{"compound": "cesium strontium bromide", "space_group": "Pnma", "method": "r²SCAN", "CBM effective mass [m_0]": 0.36}
{"compound": "arsenic tritelluride", "system": "freestanding sheet, in-plane strain: +4.8%, biaxial", "method": "GLLB-SC", "CBM effective mass [m_0]": 0.13}
{"compound": "GeSi4C5", "space_group": "I-4", "system": "-3% uniaxial strain along [110]", "method": "LDA", "CBM effective mass [m_0]": 0.30}
{"compound": "Cd2 S1 Se1", "space_group": "R3m", "system": "sheared by +1.8% between the [112̄0] and [0001] axes", "method": "vdW-DF2", "remark": "doubtful: the gap is so narrow that the bands may be inverted", "CBM effective mass [m_0]": 0.04}
{"compound": "BST50", "space_group": "P4/mmm", "system": "sheared by +4.5% between the [110] and [001] axes", "method": "PBEsol", "remark": "doubtful: the result may have an error that comes from the set-up or the analysis", "CBM effective mass [m_0]": 0.56}
{"compound": "SnBr4", "space_group": "P21/c", "system": "at 4 GPa", "method": "r2SCAN+D3(BJ)", "CBM effective mass [m_0]": 0.50}
{"compound": "Mg5 O6 Zn1", "space_group": "C2/m", "system": "+1.5% (010) biaxial strain, out-of-plane dimension fixed", "method": "PBE", "CBM effective mass [m_0]": 0.31}
{"compound": "barium indium niobate", "space_group": "P4/mmm", "system": "biaxial ε∥ = +2%, (001) plane", "method": "revPBE", "CBM effective mass [m_0]": 0.45}
{"compound": "Mg3Zn5O8", "space_group": "Pm", "system": "-1% uniaxial strain along [001]", "method": "r²SCAN", "CBM effective mass [m_0]": 0.28}
{"compound": "Br2 Ge1 I2 Sn1", "space_group": "R3m", "system": "+2.4% strain along [11̄00], no Poisson relaxation", "method": "PBE", "CBM effective mass [m_0]": 0.38}
{"compound": "Hf1 O8 Si1 Sn2", "space_group": "P3m1", "method": "AM05", "CBM effective mass [m_0]": 0.71}
{"compound": "HfTi3O8", "space_group": "C2/m", "system": "-3% uniaxial strain along [010]", "method": "PBE", "CBM effective mass [m_0]": 0.76}
{"compound": "dipotassium tungstate", "space_group": "Fd3̄m", "method": "PBEsol", "CBM effective mass [m_0]": 0.60}
{"compound": "Al1 Ga2 In1 Se4", "space_group": "P3m1", "system": "biaxial ε∥ = +1%, (0001) plane", "method": "LDA", "CBM effective mass [m_0]": 0.09}
{"compound": "B6 N5 P1", "space_group": "Cm", "system": "biaxial ε∥ = -2%, (010) plane", "method": "GFN1-xTB (tight binding)", "CBM effective mass [m_0]": 1.31}
{"compound": "Hf1 O6 Pb2 Zr1", "space_group": "Pmm2", "method": "rSCAN", "CBM effective mass [m_0]": 0.33}